First-principles data

ordered ZnS₀.₄Te₀.₆ [I4̄m2], (100) face, 8.2 Å thick film by HSE12s => electron affinity 3.28 eV
CdHgZnSe₃ [Cm], (010) face, 8.4 Å thick film by PBEsol => electron affinity 4.42 eV